First-principles data

* Li2CuI3 (space group P-3m1, no. 164): DFT (PBEsol) electron band mass 0.47 m₀
* Mg6ZnSe7 (space group R-3m, no. 166): r2SCAN+D3(BJ)-ATM electron band mass 0.35 m₀
* ZrO2 (space group P42/nmc), -2.4% biaxial strain in the (110) plane: DFT (PBE) electron band mass 0.77 m₀
* Zn2SiGeN4 (space group Pc, no. 7), -2% (001) biaxial strain: DFT (PBEsol) electron band mass 0.27 m₀
* SiGe5N8 (space group I-4), +1.5% biaxial strain in the (001) plane, other dimensions held: DFT (PBE) electron band mass 0.23 m₀
* TiF2Cl2 (space group Cmmm, no. 65), +0.5% (010) biaxial strain: DFT (LDA) (remark: doubtful) electron band mass 1.34 m₀
* HfSnSi2O8 (space group Immm, no. 71): PBEsol+U electron band mass 0.34 m₀
* NaSb2NbO6 (space group P4mm), at 2 GPa: rev-vdW-DF2 electron band mass 0.55 m₀
* Rb2InScF6 (space group Fm-3m): DFT (PBEsol) electron band mass 1.22 m₀
* RbK5Cl6 (space group C2/m, no. 12), +1.5% (100) biaxial strain: PBE+D3 electron band mass 0.46 m₀
* tantalum(V) oxide (space group Pmmn, no. 59): DFT (PBE) electron band mass 0.41 m₀
* silver bismuth tetraiodide (space group Imma, no. 74), sheared by +1.5% between the [100] and [001] axes: vdW-DF (remark: doubtful) electron band mass 0.45 m₀